| Formula | Space group | System | Functional | Remark | Result |
|---|---|---|---|---|---|
| GdCu | Pm-3m | (110) surface, 12.2 Å film | r2SCAN meta-GGA | - | computed bandgap 0.00 eV |
| CaNb2Ru3 | P4/mmm | - | HSE06 hybrid DFT | - | density of states within about 0.4 eV of the Fermi energy 0.339 states/eV per atom |
| YAu2Ga2 | P4/nmm, no. 129 | (100) slab, film thickness 10.6 Å | r2SCAN meta-GGA | - | surface energy σ 1.14 J m⁻² |
| Y4Ge2N | I4/mmm | (001) surface, 22.6 Å film | TM | - | work function Φ 2.79 eV |
| Sc3In2Te6 | C2/m, no. 12 | Bi_In, 1-in-6 replacement | SOGGA11 | - | density of states within about 0.4 eV of the Fermi energy 0.189 states/eV per atom |
| Ca2Ni | Cmcm, no. 63 | - | r2SCAN+rVV10 | - | density of states within about 0.2 eV of the Fermi energy 0.698 states/eV per atom |
| Co3Ni2Cu5 | P3m1, no. 156 | Pd_Cu (site 2 of 5), doped with 20% palladium | DFT (PBEsol) | - | lattice parameter a 2.524 angstrom; cell parameter along the c axis 20.45 angstrom; average nearest-neighbor distance at the 12-coordinate dopant site 2.589 angstrom; relative change in mean atomic volume 4.028 % |
| Y4SiPTe2 | P2/m, no. 10 | neutral V_Y (next to 2 P, 1 Si and 3 Te), 32-atom cell, chemical potentials of the pure elements | HSE06 hybrid DFT | doubtful: it includes the strain energy of another functional's geometry | E_form 3.61 eV |